First-principles data

Formula	System	Theory	Remark	Result
AsH₃ on O-terminated TiN(111), with 1 ML O in the next-layer N sites and 1/3 of the O atoms capped by H	molecular adsorption, coverage 1.08 nm⁻²	r²SCAN+rVV10	an idealized termination	E_def,surf 0.01 eV; adsorbate deformation energy 0.01 eV; adsorbate-slab interaction energy, excluding deformation energies -0.36 eV; adsorption energy contribution from nonlocal vdW correlation -0.17 eV; change in zero-point energy upon adsorption 0.04 eV; highest normal-mode wavenumber of the adsorbate in the harmonic approximation 2230 1/cm
atomic O adsorbed on α-cristobalite SiO2(101) with 4.9 F per nm²	adsorbate surface density 0.61 × 10¹⁸ m⁻²	r²SCAN+rVV10	a bond of the surface opens	E_def,surf 3.70 eV; adsorbate-slab interaction energy, excluding deformation energies -4.78 eV; adsorption energy contribution from nonlocal vdW correlation -0.09 eV; change in zero-point energy upon adsorption 0.10 eV; highest normal-mode wavenumber of the adsorbate in the harmonic approximation 968 1/cm
AlHMe2 adsorbed on amorphous HfO2 with 6.7 OH per nm²	molecular adsorption, coverage 0.84 nm⁻²	r²SCAN+rVV10	one small patch, and a learned potential made the glass	E_def,surf 0.49 eV; adsorbate deformation energy 0.54 eV; adsorbate-slab interaction energy, excluding deformation energies -3.20 eV; adsorption energy contribution from nonlocal vdW correlation -0.36 eV
HCl on InP(100) (2×2) with P dimers each bearing a single H	molecular adsorption, coverage 0.72 nm⁻²	r²SCAN+rVV10	-	E_def,surf 0.02 eV; adsorbate deformation energy 0.03 eV; adsorbate-slab interaction energy, excluding deformation energies -0.46 eV; adsorption energy contribution from nonlocal vdW correlation -0.13 eV; change in zero-point energy upon adsorption 0.03 eV; highest normal-mode wavenumber of the adsorbate in the harmonic approximation 2282 1/cm
NH₃/NiSi(010) adsorption system, bare substrate, Pnma axes with b < a and b < c	molecular adsorption, coverage 0.89 nm⁻²	r²SCAN+rVV10	the thin slab distorts; the surface is metastable, as it has a lower form	E_def,surf 0.04 eV; adsorbate deformation energy 0.02 eV; adsorbate-slab interaction energy, excluding deformation energies -1.37 eV; adsorption energy contribution from nonlocal vdW correlation -0.17 eV; change in zero-point energy upon adsorption 0.12 eV; highest normal-mode wavenumber of the adsorbate in the harmonic approximation 3501 1/cm
Ti(NEtMe)4 adsorbed on bare Cu(111)	coverage 0.67 per nm², intact	r²SCAN+rVV10	-	E_def,surf 0.37 eV; adsorbate deformation energy 0.98 eV; adsorbate-slab interaction energy, excluding deformation energies -2.96 eV; adsorption energy contribution from nonlocal vdW correlation -1.27 eV
(2,4-dimethylpentadienyl)(ethylcyclopentadienyl)ruthenium adsorbed on 4H-SiC(0001), with one OH on each top Si atom	molecular adsorption, coverage 1.02 nm⁻²	r²SCAN+rVV10	an idealized termination	E_def,surf 0.02 eV; adsorbate deformation energy 0.01 eV; adsorbate-slab interaction energy, excluding deformation energies -0.75 eV; adsorption energy contribution from nonlocal vdW correlation -0.58 eV
atomic O adsorbed on hydroxylated wurtzite ZnO(0001), with 5.6 bridging OH per nm²	adsorbate surface density 0.92 × 10¹⁸ m⁻²	r²SCAN+rVV10	the slab has an unscreened polarization field; a bond of the surface opens	E_def,surf 1.46 eV; adsorbate-slab interaction energy, excluding deformation energies -3.83 eV; adsorption energy contribution from nonlocal vdW correlation -0.07 eV; change in zero-point energy upon adsorption 0.08 eV; highest normal-mode wavenumber of the adsorbate in the harmonic approximation 887 1/cm
RuCp2 adsorbed on hydroxylated rutile SnO2(110), with 4.7 terminal OH and 4.7 bridging OH per nm²	coverage 0.78 per nm², intact	r²SCAN+rVV10	the gap nearly closes, so it's sensitive to the cell and method	E_def,surf 0.02 eV; adsorbate deformation energy 0.00 eV; adsorbate-slab interaction energy, excluding deformation energies -0.69 eV; adsorption energy contribution from nonlocal vdW correlation -0.49 eV
TiBr₄ on the Si(100)-(2×1):Cl surface, one Cl on every dimer atom	molecular adsorption, coverage 0.85 nm⁻²	r²SCAN+rVV10	-	E_def,surf 0.00 eV; adsorbate deformation energy 0.00 eV; adsorbate-slab interaction energy, excluding deformation energies -0.36 eV; adsorption energy contribution from nonlocal vdW correlation -0.27 eV; change in zero-point energy upon adsorption 0.01 eV; highest normal-mode wavenumber of the adsorbate in the harmonic approximation 396 1/cm
TiBr₄ on Ru(0001)-(1×1)-H with H in fcc hollow sites	molecular adsorption, coverage 0.99 nm⁻²	r²SCAN+rVV10	-	E_def,surf 0.00 eV; adsorbate deformation energy 0.00 eV; adsorbate-slab interaction energy, excluding deformation energies -0.58 eV; adsorption energy contribution from nonlocal vdW correlation -0.46 eV; change in zero-point energy upon adsorption 0.00 eV; highest normal-mode wavenumber of the adsorbate in the harmonic approximation 396 1/cm
atomic F adsorbed on fluorinated monoclinic ZrO2(001), with 7.5 bridging F per nm²	adsorbate surface density 0.93 × 10¹⁸ m⁻²	r²SCAN+rVV10	-	E_def,surf 1.46 eV; adsorbate-slab interaction energy, excluding deformation energies -3.64 eV; adsorption energy contribution from nonlocal vdW correlation -0.09 eV; change in zero-point energy upon adsorption 0.05 eV; highest normal-mode wavenumber of the adsorbate in the harmonic approximation 602 1/cm